[PBEsol] orthorhombic Na6Np2O7N in Cmmm, short dopant–dopant distance: d_min(N–N) = 2.596 Å
[PBEsol] triclinic Ba4Sr2O5N in P1, middle pair: d_min(N–N) = 5.219 Å
[r²SCAN+D3(BJ)] triclinic V4O9N in P1, middle pair: d_min(N–N) = 1.273 Å
[HSE06] triclinic Mg6W3O14N in P1, far configuration: d_min(N–N) = 3.585 Å